Calculated properties

## reaction Rh(C2H4)2(acac)* → Rh(C2H4)2* + acac* on Rh(111) precovered with 5.7 NH per nm², 1.57 nm² cell, acac: acetylacetonate
rev-vdW-DF2 results
remark: this method missed its lab check on clean surfaces' barriers; the barrier may be far too high, as the path may not begin at the reactant's lowest pose
ETS − EIS, with the adsorbed reactant as initial state: 0.98 eV